DFT results

Q: What does SevenNet-0 (machine-learned potential) give for BiPbPO6 (P312)?
A: The ΔHf is -1.31 eV per atom.

Q: What does MACE-MPA-0 (machine-learned potential) give for Ge5Si5C4 (R3m)?
A: The ΔHf is 0.40 eV per atom.

Task: estimate the MS-B86bl result for ZrHfGeO6 (I4mm) (remark: doubtful: it includes the strain energy of another functional's geometry).
Answer: ΔHf -2.42 eV per atom

Q: What does r2SCAN+rVV10 give for Mg4Au3Ga (R-3m) (remark: doubtful: it includes the strain energy of another functional's geometry)?
A: The ΔHf is -0.49 eV per atom.